Calculated properties

bct C (space group I4/mmm)
functional: DFT-PBEsol
mass per unit volume: 3.364 g/cm3
average distance from each atom to its closest neighbor: 1.516 Å
length of lattice vector a: 4.356 Å
lattice parameter c: 2.499 Å
average C-site bond length (4 nearest neighbors): 1.544 Å
lab value: C (phase not stated): density 3.52 g/cm³ (denser of two forms listed)

YInN2 (space group P3m1)
functional: rSCAN
calculated VBM–CBM gap: 0.93 eV